First-principles data

| formula | system | functional | remark | Bader charge of the reacting O atom at the transition state [e] | Bader charge of the reacting H atom at the transition state [e] | Bader charge of the reacting Hf atom at the transition state [e] | Bader charge of the reacting Cl atom at the transition state [e] |
|---|---|---|---|---|---|---|---|
| a-HfO2 with a surface OH coverage of 6.7 per nm² | reaction O-H* + HfCl4 → O-HfCl3* + HCl at a full inhibitor layer of 1,2-ethanedithiol (bound by ethanedithiol + OH* → C2H5S2* + H2O; 3.3 per nm²), surface cell area 1.19 nm² | r2SCAN+rVV10 | an unconfirmed saddle; one patch of a glass that a learned potential made | -1.34 | 0.47 | 2.45 | -0.61 |